crystal & space group & case & theory & remark & result & measured \\
\hline
Se5Te & C2 & +1.5% biaxial strain in the (010) plane & PBE+D3(BJ) & - & maximum distance from Te to its first-shell neighbors 2.675 Å; strain perpendicular to the (010) plane -1.341 % & - \\
ordered In2S2.5Se0.5 & C2 & - & DFT-LDA & - & lowest ω_opt(Γ) (< 0 if imaginary) 59.06 cm^-1 & - \\
diniobium pentoxide (Nb2O5) & Pmmn & -1% uniaxial strain along [001] & AM05 & - & theoretical Eg^dir 2.764 eV & unstrained Nb2O5 (orthorhombic, Pbam): band gap = 3.5 eV \\
Sn9Si & R3m & - & PBE+D3(BJ) & doubtful: it includes the strain energy of another functional's geometry & ΔHf 0.06 eV per atom & - \\